Q: What does DFT-r2SCAN give for Hf3Ti2Ga4 (space group P63/mcm)?
A: The heat of formation is -0.51 eV/atom.

Q: What does DFT-r2SCAN give for lithium thallium palladium fluoride (LiTlPdF6) (space group #163)?
A: The maximum atomic magnetic moment μ_max is 1.44 μ_B, the saturation magnetization is 0.00 T and the min(E_non-FM) − EFM is -7 meV per magnetic atom.

Q: What does DFT-HSE06 give for sodium indium tin selenide (NaInSnSe4) (space group #82)?
A: The calculated minimum direct energy gap is 2.47 eV.

Task: estimate the HSEsol result for WICl3 (space group #65).
Answer: calculated minimum direct energy gap 0.60 eV, crystallographic density Dx 4.95 g cm⁻³ and energy above the lowest-energy combination of other phases 28 meV/atom